low-density amorphous InGaZnO$_4$ (4.75 g/cm³), Ga atom (with a share of the trapped electrons; neighbours O at 1.85, 1.88 and 2.02 Å; nearest metal In at 2.88 Å; 1.4 Å from the defect) at an O vacancy (charge 0; the missing O was bonded to 2 In and 1 Ga; nearest metals Ga at 1.4 Å, In at 1.7 Å, In at 2.3 Å, Ga at 3.3 Å and Zn at 3.8 Å) | LAK on r²SCAN geometries (remark: such values missed their lab check; a learned potential made the glass) | gallium-71 quadrupolar coupling C_Q 26.0 MHz | quadrupolar asymmetry parameter η$_Q$ 0.40